Computed values

r²SCAN run on Sc3PdPt2In3 (P-62m, no. 189) finished: volume = 19.3 Å³ per atom
r²SCAN run on Ba3Sr3Ga4 (Amm2, no. 38) finished: volume = 37.0 Å³ per atom
r²SCAN run on Sr3Sn2N2 (I4/mmm, no. 139) finished: volume = 23.8 Å³ per atom
r²SCAN run on SrPdAsO6 (P312) finished: volume = 13.2 Å³ per atom
r²SCAN run on Ti2FeCo (Fm-3m, no. 225) finished: volume = 13.2 Å³ per atom
r²SCAN run on Ce2AmN3 (Immm) finished: volume = 16.1 Å³ per atom
r2SCAN+rVV10 run on CmAt3 (R-3) finished: volume = 46.6 Å³ per atom
r2SCAN+rVV10 run on Cs2AgEuCl6 (Fm-3m, no. 225) finished: volume = 30.5 Å³ per atom
r²SCAN run on ScHTe (P-6m2, no. 187) finished: volume = 16.7 Å³ per atom
r²SCAN run on YSc5Rh6 (Cmmm) finished: volume = 17.1 Å³ per atom
r2SCAN+U run on NaCuCoO4 (P2/m, no. 10) finished: volume = 10.8 Å³ per atom
r2SCAN+U run on CuMgMn3O8 (Cm, no. 8) finished: volume = 10.8 Å³ per atom
r²SCAN run on CaNi5Ge3 (P4/mbm, no. 127) finished: volume = 14.0 Å³ per atom
r²SCAN run on Co5IrGa6 (Cmmm, no. 65) finished: volume = 12.1 Å³ per atom
r²SCAN run on K2Pb3F8 (C2/m, no. 12) finished: volume = 22.0 Å³ per atom
r2SCAN+rVV10 run on Cs2NaTlSb2 (Ibam, no. 72) finished: volume = 39.3 Å³ per atom